Q: What does rev-vdW-DF2 give for the reaction 1/2 [RhCl(CO)2]2(g) + 1/4 Si2H6(g) → Rh(s) + 1/2 SiCl2(g) + 2 CO(g) + 3/4 H2(g) (remark: this method missed its lab check, putting depositions too far uphill)?
A: The Gibbs free energy of reaction at 200 °C and 1 bar partial pressure of each gas is -0.26 eV and the Gibbs free energy of reaction at 300 °C and 1 bar partial pressure of each gas is -0.60 eV.